Computed values

formula, case, theory, remark, energy of the -1/-2 charge transition level above the valence-band maximum of silicon [eV]
N on Si's site with added H near the interface of SiO2 on Si(001) (model 3), 0.8 Å into the amorphous SiO2 from interface 1, r²SCAN, one site in one model; one charge is only metastable; the passivant doesn't stay bonded at the defect; its rebonding leaves an atom further out short of a bond; its depth differs with its charge; the same calculation in HSE06 missed its lab check, 1.98